MoSc₁₇Zr₁₈ in P312, No. 149 by PBEsol → bulk modulus 79 GPa
HgIn₂P₄Sn in P4̄2m, No. 111 by a learned potential, on slabs that it relaxed and DFT didn't → mean surface energy of the equilibrium shape, from slabs that a learned potential relaxed and DFT didn't 0.86 J/m², share of the equilibrium shape on its main form of face, from slabs that a learned potential relaxed and DFT didn't 19 %, flatness of the equilibrium shape, from slabs that a learned potential relaxed and DFT didn't 1, elongation of the equilibrium shape, from slabs that a learned potential relaxed and DFT didn't 1.1, sphericity of the equilibrium shape, from slabs that a learned potential relaxed and DFT didn't 0.97
ReCo8 in I4/mmm by r2SCAN → volume 11.3 Å³ per atom
GaHf₄N₂PbTl in P3m1, No. 156 by r2SCAN → energy of formation -0.88 eV per atom